Computed values

m-zirconium(IV) oxide, hafnium–fluorine complex (Hf$_{Zr}$–F$_{O}$), charge 0, spin 1/2, on the O site with 3 Zr at a mean 2.09 Å, about C1 symmetry, nucleus: Zr with 7 O at 2.07 to 2.26 Å, 3.39 Å from the atom with the most spin; r2SCAN on HSE06 geometries (remark: hardly checked against measurements for such a metal; the orbital term is left out, and may be large; the isotropic part lacks core polarization; in a test radical the isotropic part was over 25% off the all-electron value); axial hyperfine parameter b of ⁹¹Zr (defined by A∥ = a + 2b): 1.13 MHz